Computed values

monoclinic Ce-Ru-Al compound CeRu5Al4 (space group C2/m) / DFT-PBEsol / log₁₀ T_Kondo (in K): 4.5 / empty-shell (4f⁰) fraction of cerium in the Kondo model: 47 % / energy-averaged 4f-shell hybridization (−3 eV ≤ E − EF ≤ 0): 824 meV
orthorhombic Ce-Pt-Al compound CePt4Al4 (space group Cmme) / DFT-PBEsol / log₁₀ T_Kondo (in K): 1.7 / empty-shell (4f⁰) fraction of cerium in the Kondo model: 3 % / energy-averaged 4f-shell hybridization (−3 eV ≤ E − EF ≤ 0): 78 meV
orthorhombic cerium platinum silicide CePt2Si (space group Cmcm) / DFT-PBEsol / log₁₀ T_Kondo (in K): 2.1 / empty-shell (4f⁰) fraction of cerium in the Kondo model: 5 % / energy-averaged 4f-shell hybridization (−3 eV ≤ E − EF ≤ 0): 105 meV
orthorhombic cerium rhodium platinum silicide Ce2RhPt4Si3 (space group Ibam) / DFT-PBEsol / log₁₀ T_Kondo (in K): 2.8 / empty-shell (4f⁰) fraction of cerium in the Kondo model: 15 % / energy-averaged 4f-shell hybridization (−3 eV ≤ E − EF ≤ 0): 105 meV
cubic Laves phase CeOs2 / DFT-PBEsol / log₁₀ T_Kondo (in K): 4.0 / empty-shell (4f⁰) fraction of cerium in the Kondo model: 45 % / energy-averaged 4f-shell hybridization (−3 eV ≤ E − EF ≤ 0): 224 meV
tetragonal cerium hafnium cobalt boride CeHfCo4B4 (space group P4/mmm) / DFT-PBEsol / log₁₀ T_Kondo (in K): 3.7 / empty-shell (4f⁰) fraction of cerium in the Kondo model: 45 % / energy-averaged 4f-shell hybridization (−3 eV ≤ E − EF ≤ 0): 144 meV
cubic Ce-Ni-Hg compound CeNi4Hg (space group F-43m) / DFT-PBEsol / log₁₀ T_Kondo (in K): 4.0 / empty-shell (4f⁰) fraction of cerium in the Kondo model: 45 % / energy-averaged 4f-shell hybridization (−3 eV ≤ E − EF ≤ 0): 276 meV
hexagonal cerium copper silicide Ce2CuSi3 (space group P6/mmm) / DFT-PBEsol / log₁₀ T_Kondo (in K): 1.1 / empty-shell (4f⁰) fraction of cerium in the Kondo model: 2 % / energy-averaged 4f-shell hybridization (−3 eV ≤ E − EF ≤ 0): 81 meV